{"compound": "VSi₂/Si (100) Schottky junction, with Sb segregated at the interface", "method": "r2SCAN meta-GGA", "interface energy [J/m^2]": 1.73}
{"compound": "IrSn2 on Si(001)", "method": "r2SCAN meta-GGA", "interface energy [J/m^2]": 0.47}
{"compound": "NbIr/AlN (0001) Schottky junction", "method": "r2SCAN meta-GGA", "interface energy [J/m^2]": 2.15}
{"compound": "ZrAg/InAlAs₂ (001) Schottky junction", "method": "r2SCAN meta-GGA", "interface energy [J/m^2]": -1.35}